Calculated properties

a free-standing (110) film of 8 cation layers cut from polar orthorhombic (Pca21) Hf0.5Zr0.5O2, polar axis c, Hf and Zr in alternate planes, in-plane lattice relaxed, with areas as cut, bare / r2SCAN+rVV10 (remark: not checked against measurements) / avg. bond length of surface O (CN = 2) 2.00 angstrom / average Bader charge of 2-fold coordinated surface O -1.26 e / avg. bond length of surface O (CN = 3) 2.11 angstrom / average Bader charge of 3-fold coordinated surface O -1.31 e
a free-standing (101) film of 6 cation layers cut from polar orthorhombic (Pmn21) HfO2, indexed on a 3.4 × 5.1 × 3.8 Å cell, bare, faces named by its polarization as cut / r2SCAN+rVV10 (remark: not checked against measurements; the film left that phase as it relaxed, and what it became depends on the search) / mean bond distance from O to its 2 nearest-neighbor cations at the surface the polarization points away from 2.02 angstrom / mean net atomic charge from Bader analysis for oxygen bonded to 2 cations on the face at the negative end of the polarisation -1.27 e / mean bond distance from O to its 3 nearest-neighbor cations at the surface the polarization points away from 2.05 angstrom / mean net atomic charge from Bader analysis for oxygen bonded to 3 cations on the face at the negative end of the polarisation -1.28 e / mean bond distance from O to its 4 nearest-neighbor cations at the surface the polarization points away from 2.23 angstrom / mean net atomic charge from Bader analysis for oxygen bonded to 4 cations on the face at the negative end of the polarisation -1.36 e
polar o-phase (Pca21) ZrO2 (111) film with 5 layers of metal ions and vacuum on both sides, c is the polar axis, positive surface N-doped and negative surface F-doped, each on 1 of its O sites per 46 Å² cell / r2SCAN+rVV10 (remark: not checked against measurements) / average bond length d_avg of O coordinated to 2 metal atoms at the surface with positive polarization charge 2.05 angstrom / average Bader charge on O atoms bonded to 2 cations at the positively polarized surface -1.31 e / average bond length d_avg of O coordinated to 3 metal atoms at the surface with positive polarization charge 2.16 angstrom / average Bader charge on O atoms bonded to 3 cations at the positively polarized surface -1.35 e / average bond length d_avg of O coordinated to 4 metal atoms at the surface with positive polarization charge 2.18 angstrom / average Bader charge on O atoms bonded to 4 cations at the positively polarized surface -1.36 e